Calculated properties

O at an interstitial site in amorphous In-Ga oxide (In:Ga = 1:2 at. ratio), site that forms a peroxide in charge state 0, with O–Ga bond lengths of 1.90 and 2.05 Å for one O and 1.97 and 2.01 Å for the other, EF at the CBM, referenced to ½O2 by r2SCAN (remark: a learned potential made the glass; not checked against measurements, and a related check on crystals missed; one site in one model; includes a lasting rearrangement of the glass) => formation energy at charge 0 1.09 eV
adsorbed Hf(NH)I2 on Hf/N-terminated HfN(100) by RPBE//rev-vdW-DF2 (remark: the same calculation in rev-vdW-DF2 missed its lab check; the program warned about an electronic state) => formation energy referenced to solid Hf and gas-phase HI, NH3 and H2 -4.57 eV